DFT results

Compound  Symmetry  Case  Functional  Band gap by PBE0 with 16% exact exchange [eV]
triclinic AsKSe5Si3  P1  share: 16  PBE0 with 16% exact exchange  2.66